First-principles data

| Formula | Space group | Case | Method | Remark | Result |
|---|---|---|---|---|---|
| PdTeI<sub>2</sub> | P2<sub>1</sub>/m, No. 11 | - | r2SCAN+rVV10 | - | theoretical bandgap 0.00 eV |
| CdGe3C2 | P3m1 | at 5 GPa | HSE | without LO-TO splitting | ω<sub>max</sub>(Γ) 841 cm⁻¹ |
| YNiGa<sub>2</sub> intermetallic | R-3m, No. 166 | on the lattice of YNiSi2 | r²SCAN | - | bulk resistivity at room temperature 21.0 uOhm cm |
| Ga3AlP4 | Pmm2 | on the lattice of Ga3AlAs4 | r2SCAN+D3(BJ) | - | theoretical smallest direct gap 1.665 eV |
| L12 Ag<sub>3</sub>In | - | -0.5% uniaxial strain along [111] | AM05 | - | near-Fermi-level density of states (DOS, window half-width ≈ 0.2 eV) 0.294 states/eV per atom; mean Fermi velocity ⟨v<sub>F</sub>⟩ 12.23 10⁵ m/s |
| Sc<sub>6</sub>Pt<sub>4</sub>AlGa intermetallic | C2/m, No. 12 | - | optB88-vdW | - | near-Fermi-level density of states (DOS, window half-width ≈ 0.4 eV) 0.608 states/eV per atom |
| PbGe4SeTe4 | I4/mmm | - | HLE17 | - | m<sub>e</sub>* 0.11 mₑ |
| Sc<sub>3</sub>Co<sub>2</sub>Ga intermetallic | P4/mmm, No. 123 | -1.2% uniaxial strain along [001] | WC | - | near-Fermi-level density of states (DOS, window half-width ≈ 0.2 eV) 0.499 states/eV per atom; spin polarization around the Fermi energy 30.50 %; largest local magnetic moment (spin contribution) 0.664 μB |
| beta-cristobalite silica | I-42d, No. 122 | +1.5% shear strain between [110] and [001] | N12 | - | lowest q = 0 optical phonon frequency ν<sub>opt</sub> (minus sign if imaginary) 70.44 cm⁻¹ |
| TiCr<sub>3</sub>N<sub>4</sub> (titanium chromium nitride) | Pm-3m, No. 221 | - | WC | not the ground state | near-Fermi-level density of states (DOS, window half-width ≈ 0.4 eV) 0.649 states/eV per atom; spin polarization around the Fermi energy 47.42 %; largest local magnetic moment (spin contribution) 2.349 μB |
| MgSc2Pd3 | P4/mmm | at 5 GPa | GGA-PBEsol | - | average volume per atom 16.2 Å3/atom |
| CdVAlO4 | Imma | - | r²SCAN | - | average volume per atom 11.1 Å3/atom |